Calculated properties

MgZrAgTl (F-43m)
functional: PBEsol
total DOS at the Fermi energy: 0.391 states/eV per atom
mean Fermi velocity ⟨v_F⟩: 4.501 10⁵ m/s

Ga4Pt4YLa (P4mm, no. 99)
functional: r2SCAN
remark: doubtful
total DOS at the Fermi energy: 0.568 states/eV per atom

WReS2Se2 (P-6m2, no. 187), +2% uniaxial strain along [1-100], other dimensions held
functional: LDA
total DOS at the Fermi energy: 0.440 states/eV per atom

MnTiBa2O6 (P4/mmm, no. 123), on the lattice of Ba2ZrMnO6
functional: AM05
total DOS at the Fermi energy: 0.210 states/eV per atom
spin polarization near the Fermi level: 78.48 %
highest spin magnetic moment among all atomic sites: 2.825 Bohr magnetons

Cr3Si-type PtMo3
functional: LDA
total DOS at the Fermi energy: 0.848 states/eV per atom

alpha-Ta2C (P-3m1, no. 164), -2.4% biaxial strain in the (0001) plane
functional: LDA
total DOS at the Fermi energy: 0.233 states/eV per atom
strain energy per atom: 31.39 meV per atom
⟨σ_∥⟩ (tension positive): -16.16 GPa

Ag4Sc (I4/m, no. 87), at 4 GPa
functional: PBEsol
total DOS at the Fermi energy: 0.341 states/eV per atom

NiPtSi2 (Pmc2_1, no. 26), -1.5% biaxial strain in the (001) plane
functional: r2SCAN
total DOS at the Fermi energy: 0.212 states/eV per atom
strain energy per atom: 6.292 meV per atom
⟨σ_∥⟩ (tension positive): -5.045 GPa

VB (Fm-3m, no. 225)
functional: AM05
total DOS at the Fermi energy: 0.261 states/eV per atom
mean Fermi velocity ⟨v_F⟩: 4.495 10⁵ m/s

InTlAsBr (Fmmm, no. 69)
functional: r2SCAN+rVV10
total DOS at the Fermi energy: 0.148 states/eV per atom

Sn2Si3Ge4C (P3m1, no. 156), at 2 GPa
functional: PBE
remark: doubtful: the k-mesh, or the interpolation on it, may be too coarse
total DOS at the Fermi energy: 0.262 states/eV per atom

CoRh (P-6m2, no. 187)
functional: rVV10
total DOS at the Fermi energy: 1.121 states/eV per atom
mean Fermi velocity ⟨v_F⟩: 3.572 10⁵ m/s
spin polarization near the Fermi level: -24.48 %
highest spin magnetic moment among all atomic sites: 1.924 Bohr magnetons

GaBiSe2Te (R3m, no. 160)
functional: PBE+D3(BJ)
total DOS at the Fermi energy: 0.086 states/eV per atom

Cu3Ag2Pt (P4mm, no. 99)
functional: PBEsol
total DOS at the Fermi energy: 0.303 states/eV per atom

AuSbS2 (C2/m, no. 12), at 4 GPa
functional: SCAN
total DOS at the Fermi energy: 0.223 states/eV per atom

NbTaVC3 (P3m1, no. 156)
functional: r2SCAN
total DOS at the Fermi energy: 0.388 states/eV per atom

SnWS2Se2 (P-6m2)
functional: r2SCAN+rVV10
total DOS at the Fermi energy: 0.288 states/eV per atom

InS (Pnma, no. 62)
functional: WC
remark: doubtful
total DOS at the Fermi energy: 0.174 states/eV per atom

ZrCs2F4I2 (P4/mmm, no. 123)
functional: vdW-DF-C09
total DOS at the Fermi energy: 0.502 states/eV per atom

Sn2Cr (P6_422, no. 181)
functional: WC
remark: not the ground state
total DOS at the Fermi energy: 0.805 states/eV per atom
highest spin magnetic moment among all atomic sites: 3.462 Bohr magnetons

ZrTaSi2 (R-3m, no. 166), on the lattice of TaNbSi2
functional: PBEsol
total DOS at the Fermi energy: 0.601 states/eV per atom
mean Fermi velocity ⟨v_F⟩: 5.133 10⁵ m/s

HfYC2 (R-3m, no. 166), on the lattice of YNbC2
functional: PBE
total DOS at the Fermi energy: 0.434 states/eV per atom
mean Fermi velocity ⟨v_F⟩: 6.395 10⁵ m/s

TiHfGe2 (P2_1/m, no. 11)
functional: PBEsol
total DOS at the Fermi energy: 0.193 states/eV per atom

NbS2, sheet, +1% biaxial strain in its plane
functional: PBEsol
total DOS at the Fermi energy: 0.909 states/eV per atom
strain energy per atom: 2.694 meV per atom
average in-plane stress σ_2D (+ tensile, − compressive): 1.450 N/m